Relaxed structures from a DFT study of the reaction O-Ti(NEtMe)3* + H2O → O-Ti(NEtMe)2(OH)* + HNEtMe (co-reactant's ligand exchange; following O-H* + Ti(NEtMe)4 → O-Ti(NEtMe)3* + HNEtMe; the grafted Ti is bonded to one O of the surface) on hydroxylated anatase TiO2(001), with 4.7 terminal OH per nm²

They can include metastable forms and reference structures, such as a clean host or a free molecule. Learned potentials proposed many of the starting structures, and made any amorphous part.

A slab (C9H37N3O79Ti37), relaxed in r2SCAN+rVV10 with the first 63 atoms held:
165
Lattice="11.3252 0 0 0 11.3252 0 0 0 30" pbc="T T F"
H 8.209 0.358 6
H 1.219 0.565 6.51
H 5.074 3.08 6.616
O 7.602 0.597 6.709
H 11.316 2.146 6.725
O 0.296 0.587 6.818
O 3.492 0.589 6.821
H 3.692 1.567 6.768
H 7.426 2.144 6.76
O 11.254 3.138 6.788
O 4.137 3.077 6.883
O 7.269 3.125 6.881
O 0.017 5.879 7.621
O 3.733 5.895 7.627
O 7.56 5.909 7.598
O 11.28 9.149 7.622
O 3.805 9.166 7.598
O 7.571 9.197 7.658
Ti 11.31 4.165 8.206
Ti 3.755 10.856 8.22
Ti 7.536 10.867 8.233
Ti 3.772 4.221 8.28
Ti 7.527 4.213 8.252
Ti 11.322 10.812 8.269
Ti -0.001 7.499 8.414
Ti 3.772 7.538 8.405
Ti 7.549 7.511 8.417
O 9.453 11.131 8.65
O 5.666 11.151 8.643
O 1.91 3.917 8.657
O 9.411 4.004 8.693
O 5.644 4.198 8.778
O 5.663 7.532 8.775
O 9.434 7.519 8.785
O 1.884 7.566 8.78
O 1.871 10.9 8.752
O 3.765 3.738 10.233
O 7.541 3.722 10.218
O 11.323 3.737 10.187
O 7.551 11.246 10.197
O 11.315 11.25 10.237
O 3.781 11.277 10.204
O 3.774 7.502 10.328
O 7.546 7.479 10.333
O 11.324 7.494 10.337
Ti 1.874 3.714 10.639
Ti 9.431 3.734 10.633
Ti 5.655 11.305 10.639
Ti 9.438 11.298 10.65
Ti 5.659 3.75 10.664
Ti 1.887 7.501 10.727
Ti 5.658 7.518 10.728
Ti 9.437 7.51 10.728
Ti 1.89 11.271 10.658
O 1.876 1.839 11.058
O 5.665 1.846 11.06
O 9.434 1.844 11.06
O 1.883 5.615 11.093
O 5.657 5.632 11.125
O 9.435 5.617 11.103
O 1.894 9.389 11.119
O 5.66 9.404 11.093
O 9.427 9.398 11.096
O 5.645 11.283 12.598
O 9.456 11.299 12.644
O 1.869 3.724 12.674
O 5.67 3.722 12.694
O 9.424 3.727 12.68
O 1.887 7.511 12.671
O 5.657 7.516 12.699
O 9.424 7.51 12.683
O 1.869 11.295 12.659
Ti 1.878 9.412 13.042
Ti 5.655 9.408 13.03
Ti 9.439 9.417 13.029
Ti 5.65 1.824 13.07
Ti 1.864 1.857 13.12
Ti 9.458 1.868 13.11
Ti 1.879 5.608 13.092
Ti 5.662 5.587 13.121
Ti 9.424 5.603 13.117
O 3.768 9.421 13.435
O 7.546 9.422 13.419
O 11.321 9.386 13.435
O 7.558 1.809 13.505
O 3.764 1.851 13.521
O 3.776 5.62 13.529
O 11.316 5.612 13.53
O 11.313 1.848 13.577
O 7.533 5.627 13.571
O 5.667 1.359 14.941
O 1.89 6.015 14.991
O 1.88 9.389 14.996
O 5.662 9.439 14.979
O 9.433 9.389 14.975
O 1.899 1.664 15.091
O 9.404 1.711 15.122
O 5.631 5.761 15.122
O 9.439 5.878 15.059
Ti 7.547 9.387 15.337
Ti 7.535 1.36 15.439
Ti 3.77 9.407 15.352
Ti 11.317 9.389 15.362
Ti 3.787 1.39 15.483
Ti 0 6.079 15.487
Ti 3.765 6.077 15.483
Ti 7.55 6.053 15.548
Ti -0.001 1.438 15.609
O 3.81 7.751 16.123
O 7.524 7.756 16.133
O 7.599 11.035 16.126
O 11.306 11.046 16.137
O 11.306 7.764 16.168
O 3.745 11.034 16.151
O 4.172 2.491 16.838
O 0.189 4.928 16.823
O 7.077 2.482 16.86
H 3.887 3.446 16.944
H 0.096 3.931 16.882
H 7.382 4.057 16.941
O 3.399 4.932 16.894
H 6.11 2.472 17.042
O 7.612 5.022 16.992
O 0.045 2.381 17.098
H 2.45 4.888 17.108
H 1.538 0.255 18.138
H 8.354 2.647 18.127
H 9.11 0.548 18.179
H 8.678 9.504 18.274
H 10.436 9.725 18.373
H 3.195 0.741 18.486
H 9.032 3.963 18.54
O 9.073 3.009 18.676
C 2.206 0.601 18.932
H 10.442 6.132 18.937
C 9.489 9.898 18.891
C 9.282 0.064 19.146
Ti 11.23 2.285 19.087
H 1.266 4.814 19.116
N 1.704 1.818 19.542
H 4.467 2.261 19.539
H 3.645 3.821 19.507
H 0.478 7.098 19.505
H 8.361 0.207 19.736
H 2.283 11.118 19.676
N 10.409 0.713 19.797
C 11.144 6.266 19.763
H 9.502 9.32 19.816
C 0.636 4.996 19.993
C 3.861 2.95 20.128
N 11.168 3.806 20.235
C 2.567 2.294 20.607
H 10.584 6.547 20.656
H 1.325 5.161 20.838
H 11.23 10.393 20.869
C 10.825 0.075 21.026
H 4.457 3.277 20.984
H 2.004 3.006 21.213
H 2.823 1.447 21.265
H 0.271 0.672 21.516
C 10.426 3.829 21.476
H 9.64 4.596 21.477
H 9.939 2.867 21.64
H 9.979 11.306 21.724
H 11.087 4.035 22.332

A slab (C9H37N3O79Ti37), relaxed in r2SCAN+rVV10 with the first 63 atoms held:
165
Lattice="11.3252 0 0 0 11.3252 0 0 0 30" pbc="T T F"
H 8.209 0.358 6
H 1.219 0.565 6.51
H 5.074 3.08 6.616
O 7.602 0.597 6.709
H 11.316 2.146 6.725
O 0.296 0.587 6.818
O 3.492 0.589 6.821
H 3.692 1.567 6.768
H 7.426 2.144 6.76
O 11.254 3.138 6.788
O 4.137 3.077 6.883
O 7.269 3.125 6.881
O 0.017 5.879 7.621
O 3.733 5.895 7.627
O 7.56 5.909 7.598
O 11.28 9.149 7.622
O 3.805 9.166 7.598
O 7.571 9.197 7.658
Ti 11.31 4.165 8.206
Ti 3.755 10.856 8.22
Ti 7.536 10.867 8.233
Ti 3.772 4.221 8.28
Ti 7.527 4.213 8.252
Ti 11.322 10.812 8.269
Ti -0.001 7.499 8.414
Ti 3.772 7.538 8.405
Ti 7.549 7.511 8.417
O 9.453 11.131 8.65
O 5.666 11.151 8.643
O 1.91 3.917 8.657
O 9.411 4.004 8.693
O 5.644 4.198 8.778
O 5.663 7.532 8.775
O 9.434 7.519 8.785
O 1.884 7.566 8.78
O 1.871 10.9 8.752
O 3.765 3.738 10.233
O 7.541 3.722 10.218
O 11.323 3.737 10.187
O 7.551 11.246 10.197
O 11.315 11.25 10.237
O 3.781 11.277 10.204
O 3.774 7.502 10.328
O 7.546 7.479 10.333
O 11.324 7.494 10.337
Ti 1.874 3.714 10.639
Ti 9.431 3.734 10.633
Ti 5.655 11.305 10.639
Ti 9.438 11.298 10.65
Ti 5.659 3.75 10.664
Ti 1.887 7.501 10.727
Ti 5.658 7.518 10.728
Ti 9.437 7.51 10.728
Ti 1.89 11.271 10.658
O 1.876 1.839 11.058
O 5.665 1.846 11.06
O 9.434 1.844 11.06
O 1.883 5.615 11.093
O 5.657 5.632 11.125
O 9.435 5.617 11.103
O 1.894 9.389 11.119
O 5.66 9.404 11.093
O 9.427 9.398 11.096
O 5.667 11.296 12.624
O 9.452 11.293 12.631
O 1.88 3.725 12.669
O 5.651 3.728 12.696
O 9.445 3.721 12.68
O 1.891 7.498 12.686
O 5.661 7.529 12.677
O 9.429 7.507 12.691
O 1.861 11.29 12.661
Ti 1.878 9.41 13.036
Ti 5.66 9.42 13.024
Ti 9.439 9.409 13.027
Ti 5.672 1.848 13.097
Ti 9.456 1.842 13.117
Ti 1.855 1.861 13.103
Ti 1.891 5.602 13.116
Ti 5.661 5.611 13.104
Ti 9.433 5.58 13.105
O 3.771 9.413 13.419
O 7.549 9.429 13.418
O 11.32 9.376 13.427
O 3.755 1.792 13.516
O 7.551 1.84 13.536
O 3.776 5.617 13.542
O 7.553 5.625 13.522
O 0.006 1.843 13.552
O 11.317 5.626 13.559
O 5.641 1.596 15.028
O 5.678 5.973 15.021
O 1.887 9.359 14.981
O 5.656 9.406 14.974
O 9.436 9.441 14.982
O 9.438 1.576 15.057
O 1.898 1.744 15.118
O 1.899 5.847 15.069
O 9.409 5.771 15.094
Ti 3.77 9.395 15.331
Ti 7.546 9.427 15.332
Ti 11.32 9.357 15.348
Ti 3.753 1.401 15.46
Ti 7.542 1.42 15.516
Ti -0.001 6.012 15.519
Ti 3.788 6.098 15.507
Ti 7.558 6.095 15.487
Ti 11.316 1.393 15.599
O 11.303 7.711 16.13
O 7.571 7.77 16.105
O 0.076 11 16.122
O 7.498 11.048 16.131
O 3.748 11.066 16.091
O 3.774 7.782 16.151
O 7.475 2.453 16.95
H 4.022 4.071 16.932
O 0.016 4.895 16.908
O 3.966 5.063 16.939
O 3.98 2.48 16.994
H 7.502 3.447 17.017
H 11.123 3.928 16.969
O 7.302 5.026 16.976
O 11.209 2.277 17.11
H 6.42 5.144 17.362
H 4.801 2.274 17.464
H 9.471 0.354 17.568
H 1.549 4.297 17.925
H 2.607 3.135 17.969
H 8.837 9.336 17.96
H 10.552 9.519 18.364
O 1.882 3.559 18.463
H 1.268 10.664 18.529
C 9.383 0.014 18.598
C 9.54 9.82 18.643
H 8.362 0.275 18.924
H 2.995 10.689 18.905
Ti 0.355 2.065 19.03
H 0.616 5.948 19.327
C 1.997 10.955 19.285
N 10.35 0.73 19.396
N 1.922 1.059 19.541
H 9.339 9.418 19.638
H 3.998 1.245 19.752
H 9.023 2.857 19.849
H 9.242 4.606 19.84
N 11.007 3.47 20.143
H 1.81 10.348 20.181
C 3.074 1.55 20.275
H 3.06 2.642 20.275
C 9.577 3.674 20.31
C 0.348 5.878 20.382
H 10.657 6.257 20.495
C 10.252 0.409 20.811
H 1.523 4.141 20.845
C 0.474 4.44 20.884
H 1.012 6.531 20.952
H 10.588 10.714 21.032
H 9.213 0.503 21.161
H 10.865 1.091 21.404
H 9.309 3.724 21.377
C 3.139 1.056 21.719
H 3.216 11.295 21.771
H 0.174 4.403 21.944
H 4.009 1.477 22.227
H 2.241 1.361 22.262

A slab (C9H37N3O79Ti37), relaxed in r2SCAN+rVV10 with the first 63 atoms held:
165
Lattice="11.3252 0 0 0 11.3252 0 0 0 30" pbc="T T F"
H 8.209 0.358 6
H 1.219 0.565 6.51
H 5.074 3.08 6.616
O 7.602 0.597 6.709
H 11.316 2.146 6.725
O 0.296 0.587 6.818
O 3.492 0.589 6.821
H 3.692 1.567 6.768
H 7.426 2.144 6.76
O 11.254 3.138 6.788
O 4.137 3.077 6.883
O 7.269 3.125 6.881
O 0.017 5.879 7.621
O 3.733 5.895 7.627
O 7.56 5.909 7.598
O 11.28 9.149 7.622
O 3.805 9.166 7.598
O 7.571 9.197 7.658
Ti 11.31 4.165 8.206
Ti 3.755 10.856 8.22
Ti 7.536 10.867 8.233
Ti 3.772 4.221 8.28
Ti 7.527 4.213 8.252
Ti 11.322 10.812 8.269
Ti -0.001 7.499 8.414
Ti 3.772 7.538 8.405
Ti 7.549 7.511 8.417
O 9.453 11.131 8.65
O 5.666 11.151 8.643
O 1.91 3.917 8.657
O 9.411 4.004 8.693
O 5.644 4.198 8.778
O 5.663 7.532 8.775
O 9.434 7.519 8.785
O 1.884 7.566 8.78
O 1.871 10.9 8.752
O 3.765 3.738 10.233
O 7.541 3.722 10.218
O 11.323 3.737 10.187
O 7.551 11.246 10.197
O 11.315 11.25 10.237
O 3.781 11.277 10.204
O 3.774 7.502 10.328
O 7.546 7.479 10.333
O 11.324 7.494 10.337
Ti 1.874 3.714 10.639
Ti 9.431 3.734 10.633
Ti 5.655 11.305 10.639
Ti 9.438 11.298 10.65
Ti 5.659 3.75 10.664
Ti 1.887 7.501 10.727
Ti 5.658 7.518 10.728
Ti 9.437 7.51 10.728
Ti 1.89 11.271 10.658
O 1.876 1.839 11.058
O 5.665 1.846 11.06
O 9.434 1.844 11.06
O 1.883 5.615 11.093
O 5.657 5.632 11.125
O 9.435 5.617 11.103
O 1.894 9.389 11.119
O 5.66 9.404 11.093
O 9.427 9.398 11.096
O 5.651 11.285 12.602
O 9.461 11.3 12.644
O 1.871 3.723 12.674
O 5.673 3.723 12.693
O 9.427 3.727 12.68
O 1.885 7.508 12.676
O 5.657 7.517 12.697
O 9.427 7.511 12.681
O 1.872 11.293 12.656
Ti 1.878 9.411 13.041
Ti 5.657 9.409 13.028
Ti 9.441 9.418 13.029
Ti 5.655 1.827 13.075
Ti 1.87 1.852 13.12
Ti 9.465 1.869 13.113
Ti 1.876 5.603 13.096
Ti 5.659 5.588 13.117
Ti 9.424 5.604 13.114
O 3.769 9.421 13.43
O 7.548 9.421 13.416
O 11.323 9.388 13.434
O 3.771 1.85 13.521
O 7.568 1.808 13.512
O 3.773 5.624 13.529
O 11.314 5.613 13.532
O 11.319 1.849 13.579
O 7.53 5.63 13.563
O 5.675 1.4 14.955
O 1.886 5.966 15.01
O 1.882 9.396 14.996
O 5.663 9.428 14.975
O 9.433 9.387 14.975
O 1.908 1.636 15.08
O 9.415 1.723 15.135
O 5.63 5.762 15.117
O 9.432 5.889 15.051
Ti 3.772 9.402 15.345
Ti 7.548 9.388 15.333
Ti 7.548 1.372 15.449
Ti 11.319 9.388 15.361
Ti 3.795 1.387 15.49
Ti 3.767 6.068 15.485
Ti 7.547 6.061 15.538
Ti 11.317 6.072 15.494
Ti 0.014 1.432 15.613
O 3.8 7.743 16.115
O 7.523 7.761 16.133
O 3.767 11.027 16.145
O 7.59 11.04 16.115
O 11.297 11.038 16.142
O 11.311 7.76 16.162
O 0.112 4.935 16.849
O 4.129 2.463 16.873
O 7.112 2.483 16.89
H 0.093 3.935 16.899
H 7.366 4.066 16.945
O 3.443 4.935 16.92
H 3.886 3.43 16.967
O 7.606 5.029 16.98
O 0.126 2.369 17.1
H 6.158 2.444 17.11
H 2.505 4.915 17.171
H 9.073 0.79 17.992
H 1.431 0.097 18.069
H 8.482 2.795 18.094
H 9.232 4.118 18.288
H 3.112 0.476 18.435
O 9.227 3.194 18.573
H 9.255 10.537 18.699
C 2.118 0.359 18.876
H 6.95 0.092 19.013
C 9.104 0.274 18.955
Ti 11.287 2.231 19.092
H 1.511 4.531 19.141
H 0.2 5.655 19.474
N 1.684 1.561 19.563
H 4.458 1.89 19.562
H 2.157 10.831 19.57
C 7.76 0.437 19.661
N 10.251 0.745 19.713
H 3.705 3.481 19.67
H 7.582 1.484 19.914
C 0.815 4.859 19.925
C 3.888 2.552 20.215
N 11.306 3.722 20.278
H 10.818 10.144 20.375
H 7.722 11.179 20.583
C 2.572 1.915 20.656
H 2.264 6.256 20.692
C 10.64 11.157 20.766
H 4.507 2.781 21.086
H 9.738 4.87 21.1
C 1.623 5.459 21.073
H 2.797 1.008 21.24
H 0.226 0.181 21.251
H 2.037 2.596 21.318
C 10.346 3.98 21.327
H 9.671 3.131 21.424
H 9.864 11.075 21.539
H 2.258 4.712 21.553
H 0.971 5.893 21.832
H 10.827 4.148 22.298

A slab (C9H37N3O79Ti37), relaxed in r2SCAN+rVV10 with the first 63 atoms held:
165
Lattice="11.3252 0 0 0 11.3252 0 0 0 30" pbc="T T F"
H 8.209 0.358 6
H 1.219 0.565 6.51
H 5.074 3.08 6.616
O 7.602 0.597 6.709
H 11.316 2.146 6.725
O 0.296 0.587 6.818
O 3.492 0.589 6.821
H 3.692 1.567 6.768
H 7.426 2.144 6.76
O 11.254 3.138 6.788
O 4.137 3.077 6.883
O 7.269 3.125 6.881
O 0.017 5.879 7.621
O 3.733 5.895 7.627
O 7.56 5.909 7.598
O 11.28 9.149 7.622
O 3.805 9.166 7.598
O 7.571 9.197 7.658
Ti 11.31 4.165 8.206
Ti 3.755 10.856 8.22
Ti 7.536 10.867 8.233
Ti 3.772 4.221 8.28
Ti 7.527 4.213 8.252
Ti 11.322 10.812 8.269
Ti -0.001 7.499 8.414
Ti 3.772 7.538 8.405
Ti 7.549 7.511 8.417
O 9.453 11.131 8.65
O 5.666 11.151 8.643
O 1.91 3.917 8.657
O 9.411 4.004 8.693
O 5.644 4.198 8.778
O 5.663 7.532 8.775
O 9.434 7.519 8.785
O 1.884 7.566 8.78
O 1.871 10.9 8.752
O 3.765 3.738 10.233
O 7.541 3.722 10.218
O 11.323 3.737 10.187
O 7.551 11.246 10.197
O 11.315 11.25 10.237
O 3.781 11.277 10.204
O 3.774 7.502 10.328
O 7.546 7.479 10.333
O 11.324 7.494 10.337
Ti 1.874 3.714 10.639
Ti 9.431 3.734 10.633
Ti 5.655 11.305 10.639
Ti 9.438 11.298 10.65
Ti 5.659 3.75 10.664
Ti 1.887 7.501 10.727
Ti 5.658 7.518 10.728
Ti 9.437 7.51 10.728
Ti 1.89 11.271 10.658
O 1.876 1.839 11.058
O 5.665 1.846 11.06
O 9.434 1.844 11.06
O 1.883 5.615 11.093
O 5.657 5.632 11.125
O 9.435 5.617 11.103
O 1.894 9.389 11.119
O 5.66 9.404 11.093
O 9.427 9.398 11.096
O 5.657 11.286 12.604
O 9.448 11.296 12.64
O 1.869 3.72 12.672
O 5.662 3.722 12.695
O 9.445 3.725 12.68
O 1.907 7.504 12.685
O 5.651 7.521 12.692
O 9.426 7.513 12.679
O 1.87 11.295 12.658
Ti 1.889 9.41 13.038
Ti 5.657 9.411 13.029
Ti 9.433 9.415 13.027
Ti 5.656 1.833 13.075
Ti 1.865 1.857 13.116
Ti 9.446 1.865 13.101
Ti 1.902 5.601 13.111
Ti 5.661 5.596 13.123
Ti 9.429 5.605 13.111
O 3.773 9.432 13.435
O 7.546 9.404 13.423
O 11.323 9.372 13.423
O 3.758 1.839 13.531
O 7.557 1.824 13.505
O 0.006 5.619 13.541
O 3.778 5.599 13.546
O 11.312 1.831 13.569
O 7.545 5.606 13.553
O 5.671 1.414 14.96
O 9.444 5.932 15.031
O 1.883 9.415 14.988
O 5.658 9.441 14.983
O 9.438 9.417 14.979
O 1.881 1.693 15.105
O 9.408 1.682 15.101
O 1.898 5.911 15.053
O 5.654 5.876 15.077
Ti 7.545 9.391 15.343
Ti 11.323 9.386 15.337
Ti 3.773 9.431 15.358
Ti 3.786 1.416 15.49
Ti 7.536 1.376 15.461
Ti 3.783 6.098 15.527
Ti 7.557 6.075 15.532
Ti 11.322 6.074 15.484
Ti 11.317 1.427 15.575
O 0.006 7.761 16.147
O 3.768 7.788 16.141
O 7.57 11.041 16.131
O 0.008 11.051 16.112
O 7.545 7.782 16.157
O 3.738 11.061 16.168
O 4.124 2.522 16.843
O 7.173 2.484 16.897
H 4.018 3.528 16.879
H 11.207 3.946 16.891
O 11.31 4.937 16.871
O 7.63 5.021 16.933
H 7.532 4.031 16.987
O 3.751 5.015 16.965
O 11.23 2.348 17.117
H 6.219 2.502 17.108
H 3.054 4.977 17.709
H 9.465 10.384 17.902
H 9.155 0.77 18.056
H 1.944 0.424 18.153
H 1.164 4.922 18.191
C 9.364 11.187 18.647
H 3.407 1.251 18.662
H 10.086 4.492 18.836
O 1.942 4.733 18.756
H 1.888 3.773 18.942
H 7.256 10.874 18.935
C 2.464 0.839 19.024
Ti 11.192 1.8 18.979
N 10.626 0.045 19.346
H 11.279 9.371 19.313
H 7.738 3.745 19.463
C 8.16 10.929 19.544
H 8.038 5.473 19.628
H 2.682 0.001 19.7
N 1.636 1.844 19.685
C 9.801 4.258 19.866
C 8.302 4.493 20.024
C 11.135 10.205 20.016
H 8.258 9.987 20.085
N 10.217 2.894 20.173
H 8.043 0.411 20.268
H 3.647 3.687 20.306
H 10.354 4.959 20.51
H 0.771 10.429 20.48
H 4.286 2.066 20.61
H 10.458 9.855 20.805
C 2.148 2.259 20.985
C 3.571 2.814 20.955
H 7.992 4.448 21.069
H 1.466 3.013 21.384
C 9.859 2.464 21.51
H 8.775 2.367 21.641
H 2.122 1.398 21.673
H 10.311 1.498 21.733
H 3.867 3.117 21.961
H 10.216 3.19 22.256

A slab (C9H35N3O78Ti37), relaxed in r2SCAN+rVV10 with the first 63 atoms held:
162
Lattice="11.3252 0 0 0 11.3252 0 0 0 30" pbc="T T F"
H 8.209 0.358 6
H 1.219 0.565 6.51
H 5.074 3.08 6.616
O 7.602 0.597 6.709
H 11.316 2.146 6.725
O 0.296 0.587 6.818
O 3.492 0.589 6.821
H 3.692 1.567 6.768
H 7.426 2.144 6.76
O 11.254 3.138 6.788
O 4.137 3.077 6.883
O 7.269 3.125 6.881
O 0.017 5.879 7.621
O 3.733 5.895 7.627
O 7.56 5.909 7.598
O 11.28 9.149 7.622
O 3.805 9.166 7.598
O 7.571 9.197 7.658
Ti 11.31 4.165 8.206
Ti 3.755 10.856 8.22
Ti 7.536 10.867 8.233
Ti 3.772 4.221 8.28
Ti 7.527 4.213 8.252
Ti 11.322 10.812 8.269
Ti -0.001 7.499 8.414
Ti 3.772 7.538 8.405
Ti 7.549 7.511 8.417
O 9.453 11.131 8.65
O 5.666 11.151 8.643
O 1.91 3.917 8.657
O 9.411 4.004 8.693
O 5.644 4.198 8.778
O 5.663 7.532 8.775
O 9.434 7.519 8.785
O 1.884 7.566 8.78
O 1.871 10.9 8.752
O 3.765 3.738 10.233
O 7.541 3.722 10.218
O 11.323 3.737 10.187
O 7.551 11.246 10.197
O 11.315 11.25 10.237
O 3.781 11.277 10.204
O 3.774 7.502 10.328
O 7.546 7.479 10.333
O 11.324 7.494 10.337
Ti 1.874 3.714 10.639
Ti 9.431 3.734 10.633
Ti 5.655 11.305 10.639
Ti 9.438 11.298 10.65
Ti 5.659 3.75 10.664
Ti 1.887 7.501 10.727
Ti 5.658 7.518 10.728
Ti 9.437 7.51 10.728
Ti 1.89 11.271 10.658
O 1.876 1.839 11.058
O 5.665 1.846 11.06
O 9.434 1.844 11.06
O 1.883 5.615 11.093
O 5.657 5.632 11.125
O 9.435 5.617 11.103
O 1.894 9.389 11.119
O 5.66 9.404 11.093
O 9.427 9.398 11.096
O 5.657 11.285 12.602
O 9.451 11.296 12.64
O 1.874 3.723 12.672
O 5.669 3.723 12.694
O 9.431 3.725 12.68
O 1.895 7.511 12.668
O 5.655 7.517 12.699
O 9.432 7.508 12.686
O 1.87 11.296 12.66
Ti 1.885 9.414 13.039
Ti 5.658 9.409 13.029
Ti 9.438 9.414 13.029
Ti 5.658 1.827 13.076
Ti 1.868 1.861 13.118
Ti 9.449 1.863 13.106
Ti 1.886 5.611 13.091
Ti 5.667 5.588 13.123
Ti 9.434 5.599 13.121
O 3.771 9.43 13.433
O 7.548 9.409 13.419
O 11.324 9.378 13.429
O 3.762 1.844 13.526
O 7.557 1.822 13.509
O 0 5.604 13.537
O 3.778 5.617 13.53
O 11.315 1.84 13.569
O 7.541 5.626 13.572
O 5.668 1.394 14.956
O 1.896 6.038 14.986
O 1.885 9.382 14.993
O 5.66 9.444 14.977
O 9.436 9.411 14.978
O 1.89 1.697 15.102
O 9.41 1.674 15.103
O 5.632 5.78 15.117
O 9.455 5.854 15.067
Ti 7.546 9.385 15.338
Ti 11.323 9.377 15.348
Ti 3.773 9.424 15.353
Ti 3.789 1.413 15.488
Ti 7.536 1.37 15.463
Ti 0.012 6.065 15.499
Ti 3.769 6.096 15.481
Ti 11.32 1.424 15.582
Ti 7.557 6.047 15.551
O 3.815 7.771 16.126
O 7.534 7.759 16.135
O 0.015 11.043 16.113
O 7.568 11.032 16.127
O 11.301 7.756 16.159
O 3.735 11.054 16.157
O 4.143 2.523 16.842
O 7.148 2.488 16.879
H 3.872 3.487 16.93
O 0.267 4.932 16.855
O 3.388 4.961 16.893
H 0.113 3.954 16.953
H 7.526 4.033 17.023
O 7.62 5.024 16.977
O 11.271 2.35 17.11
H 6.188 2.523 17.069
H 2.437 4.925 17.103
H 9.362 10.504 17.925
H 9.124 0.902 18.093
H 1.977 0.232 18.284
H 3.433 1.16 18.63
H 9.854 4.499 18.691
C 9.314 11.309 18.674
Ti 11.27 1.844 18.985
H 7.201 11.065 19.018
C 2.524 0.754 19.078
N 10.601 0.11 19.334
H 11.129 9.4 19.267
H 7.699 3.409 19.473
H 3.051 4.192 19.562
H 7.698 5.17 19.588
C 8.124 11.09 19.601
N 1.694 1.788 19.675
C 9.659 4.287 19.745
H 2.811 0.001 19.826
H 4.245 2.908 19.751
C 8.152 4.262 19.985
C 11.074 10.24 19.977
N 10.327 3.044 20.105
H 8.206 10.146 20.141
H 8.053 0.576 20.328
C 3.45 3.454 20.259
H 10.104 5.117 20.317
H 0.745 10.405 20.386
C 2.342 2.523 20.745
H 10.424 9.926 20.804
H 7.911 4.194 21.046
H 3.896 3.984 21.103
H 1.581 3.11 21.263
H 2.758 1.809 21.473
C 10.128 2.644 21.486
H 10.758 1.786 21.727
H 9.09 2.365 21.702
H 10.403 3.464 22.166

A slab (C6H28N2O79Ti37), relaxed in r2SCAN+rVV10 with the first 63 atoms held:
152
Lattice="11.3252 0 0 0 11.3252 0 0 0 30" pbc="T T F"
H 8.209 0.358 6
H 1.219 0.565 6.51
H 5.074 3.08 6.616
O 7.602 0.597 6.709
H 11.316 2.146 6.725
O 0.296 0.587 6.818
O 3.492 0.589 6.821
H 3.692 1.567 6.768
H 7.426 2.144 6.76
O 11.254 3.138 6.788
O 4.137 3.077 6.883
O 7.269 3.125 6.881
O 0.017 5.879 7.621
O 3.733 5.895 7.627
O 7.56 5.909 7.598
O 11.28 9.149 7.622
O 3.805 9.166 7.598
O 7.571 9.197 7.658
Ti 11.31 4.165 8.206
Ti 3.755 10.856 8.22
Ti 7.536 10.867 8.233
Ti 3.772 4.221 8.28
Ti 7.527 4.213 8.252
Ti 11.322 10.812 8.269
Ti -0.001 7.499 8.414
Ti 3.772 7.538 8.405
Ti 7.549 7.511 8.417
O 9.453 11.131 8.65
O 5.666 11.151 8.643
O 1.91 3.917 8.657
O 9.411 4.004 8.693
O 5.644 4.198 8.778
O 5.663 7.532 8.775
O 9.434 7.519 8.785
O 1.884 7.566 8.78
O 1.871 10.9 8.752
O 3.765 3.738 10.233
O 7.541 3.722 10.218
O 11.323 3.737 10.187
O 7.551 11.246 10.197
O 11.315 11.25 10.237
O 3.781 11.277 10.204
O 3.774 7.502 10.328
O 7.546 7.479 10.333
O 11.324 7.494 10.337
Ti 1.874 3.714 10.639
Ti 9.431 3.734 10.633
Ti 5.655 11.305 10.639
Ti 9.438 11.298 10.65
Ti 5.659 3.75 10.664
Ti 1.887 7.501 10.727
Ti 5.658 7.518 10.728
Ti 9.437 7.51 10.728
Ti 1.89 11.271 10.658
O 1.876 1.839 11.058
O 5.665 1.846 11.06
O 9.434 1.844 11.06
O 1.883 5.615 11.093
O 5.657 5.632 11.125
O 9.435 5.617 11.103
O 1.894 9.389 11.119
O 5.66 9.404 11.093
O 9.427 9.398 11.096
O 5.645 11.289 12.614
O 9.446 11.294 12.638
O 1.882 3.722 12.674
O 5.668 3.723 12.693
O 9.417 3.725 12.679
O 1.888 7.511 12.667
O 5.661 7.517 12.698
O 9.429 7.508 12.686
O 1.879 11.292 12.657
Ti 1.883 9.412 13.038
Ti 5.657 9.412 13.029
Ti 9.434 9.414 13.029
Ti 5.652 1.834 13.09
Ti 1.874 1.856 13.116
Ti 9.436 1.862 13.099
Ti 1.883 5.609 13.09
Ti 5.67 5.591 13.121
Ti 9.43 5.598 13.121
O 3.77 9.406 13.434
O 7.545 9.409 13.42
O 11.322 9.381 13.426
O 3.767 1.832 13.542
O 7.546 1.802 13.515
O 11.312 1.839 13.546
O 3.78 5.617 13.526
O 11.323 5.598 13.53
O 7.541 5.621 13.574
O 5.666 1.504 15.014
O 1.898 6.051 14.981
O 1.884 9.396 14.994
O 9.431 9.411 14.975
O 5.66 9.46 14.979
O 1.886 1.673 15.083
O 9.405 1.686 15.086
O 5.634 5.786 15.113
O 9.452 5.861 15.064
Ti 7.546 9.391 15.34
Ti 11.321 9.393 15.345
Ti 3.772 9.413 15.351
Ti 3.778 1.404 15.518
Ti 7.548 1.379 15.485
Ti 11.313 1.432 15.546
Ti 0.01 6.088 15.489
Ti 3.771 6.095 15.471
Ti 7.556 6.047 15.556
O 3.815 7.77 16.127
O 7.529 7.764 16.13
O 7.579 11.041 16.137
O 11.309 11.058 16.099
O 11.293 7.773 16.158
O 3.736 11.052 16.156
O 0.254 4.968 16.845
H 0.056 3.99 16.895
O 3.421 4.938 16.868
O 3.972 2.443 16.976
O 11.283 2.423 17.023
O 7.285 2.471 16.954
H 3.845 3.439 16.96
O 7.622 5.035 16.99
H 7.595 4.042 17.052
H 2.481 4.917 17.124
H 6.371 2.448 17.282
H 1.807 10.108 18.064
H 9.907 10.433 18.247
H 0.424 9.06 18.443
H 2.825 2.313 18.486
H 9.32 0.735 18.553
H 9.738 5.574 18.629
Ti 0.336 2.13 18.887
C 1.257 9.62 18.873
C 9.901 11.24 18.99
O 2.093 2.446 19.113
N 11.241 0.355 19.326
H 1.92 8.897 19.352
H 0.692 4.802 19.489
C 10.1 5.764 19.639
H 10.586 6.743 19.652
N 10.608 3.326 19.902
C 0.786 10.659 19.887
H 9.362 10.887 19.879
C 11.097 4.693 20.07
H 8.537 3.581 20.25
H 9.241 5.81 20.31
H 1.654 11.158 20.322
H 9.178 1.975 20.622
C 9.403 3.041 20.652
H 0.257 10.157 20.711
H 0.046 4.846 21.126
H 9.519 3.332 21.705
